Computed values

| Formula | Case | Method | Remark | Bader charge of Zn (ground state) [e] | Bader charge of Zn (with the core hole, counting its charge) [e] |
|---|---|---|---|---|---|
| hydroxylated wurtzite ZnO(10-10), with 3.0 terminal OH, 3.0 bridging OH and 3.0 H2O per nm² | surface Zn atom (bonded to 4 O, and to O of the adsorbate; 1.4 Å below the adsorbate-free surface's top heavy atom) beside reacted HCOOH (split into CHO2 (on Zn) and H (on O)), coverage 0.75 per nm² | r2SCAN on r2SCAN+rVV10 geometries | other products may be lower | 1.34 | 1.94 |